- the gas-phase protolysis SiF2(CH3)2 + HF → SiF3CH3 + CH4: r2SCAN-D4//ωB97X-D3(BJ) Δ<sub>r</sub>H(298 K) -155.0 kJ mol⁻¹
- Al(CH<sub>3</sub>)<sub>2</sub>Cl + NH<sub>2</sub> → Al(CH<sub>2</sub>)(CH<sub>3</sub>)Cl + NH<sub>3</sub> (abstraction, gas phase): PW6B95-D3(BJ)//ωB97X-D3(BJ) Δ<sub>r</sub>H(298 K) -32.0 kJ mol⁻¹
- the gas-phase insertion Sn(CH3)4 + SiF2 → Sn(SiF2CH3)(CH3)3: ωB97M-V//ωB97X-D3(BJ) Δ<sub>r</sub>H(298 K) -161.9 kJ mol⁻¹, Gibbs free energy of reaction at 100 °C and 1 bar -106.0 kJ mol⁻¹, Gibbs free energy of reaction at 200 °C and 1 bar -90.3 kJ mol⁻¹, Gibbs free energy of reaction at 300 °C and 1 bar -74.5 kJ mol⁻¹, Gibbs free energy of reaction at 400 °C and 1 bar -58.9 kJ mol⁻¹
- gas-phase proton-transfer reaction Ti(CH<sub>3</sub>)Cl<sub>3</sub> + HI → TiCl<sub>3</sub>I + CH<sub>4</sub>: r2SCAN-D4//ωB97X-D3(BJ) (remark: the same calculation in ωB97M-V missed its lab check on transition metals' reaction enthalpies) Δ<sub>r</sub>H(298 K) -156.9 kJ mol⁻¹
- gas-phase silylation Ru(Me-amd)2(CO)2 + SiH2Cl2 → Ru(Me-amd)(SiHCl2)(CO)2 + HMe-amd, HMe-amd: N,N'-dimethylacetamidine, Me-amd: N,N'-dimethylacetamidinate: r2SCAN-D4//ωB97X-D3(BJ) (ωB97X-V for some structures) (remark: not checked against measurements) Δ<sub>r</sub>H(298 K) -26.5 kJ mol⁻¹
- the gas-phase protolysis WOClI3 + HI → WOI4 + HCl: CCSD(T)//ωB97X-D3(BJ) (remark: the same calculation in ωB97M-V missed its lab check on transition metals' reaction enthalpies) Δ<sub>r</sub>H(298 K) -0.4 kJ mol⁻¹
- Al(CH<sub>3</sub>)<sub>2</sub>Cl + CF<sub>3</sub> → Al(CH<sub>2</sub>)(CH<sub>3</sub>)Cl + CHF<sub>3</sub> (abstraction, gas phase): ωB97M-V//ωB97X-D3(BJ) Δ<sub>r</sub>H(298 K) -31.2 kJ mol⁻¹, Gibbs free energy of reaction at 100 °C and 1 bar -29.5 kJ mol⁻¹, Gibbs free energy of reaction at 200 °C and 1 bar -29.5 kJ mol⁻¹, Gibbs free energy of reaction at 300 °C and 1 bar -29.6 kJ mol⁻¹, Gibbs free energy of reaction at 400 °C and 1 bar -29.7 kJ mol⁻¹
- the gas-phase silylation Co(Me-amd)2 + Si2H6 → Co(Me-amd)(SiH3) + SiH3N(C(CH3)(NCH3))(CH3), Me-amd: N,N'-dimethylacetamidinate: PBE0-D3(BJ)//ωB97X-D3(BJ) (remark: not checked against measurements) Δ<sub>r</sub>H(298 K) 69.0 kJ mol⁻¹